According to DFT-PBEsol, a neutral magnesium monovacancy (V_Mg) in ordered Mg0.5Zn0.5O (space group P-4m2) (32 atoms per supercell) has a mean outward shift of the defect site's first shell of neighbours of 0.200 Å and a largest shift of a host atom of 0.207 Å.
According to DFT-PBEsol, a neutral silicon antisite on the zirconium site (Si_Zr) (4-fold site) in Hf1 O8 Si1 Zr2 (space group I-4) (24 atoms per supercell) has a mean outward shift of the defect site's first shell of neighbours of -0.328 Å and a largest shift of a host atom of 0.340 Å.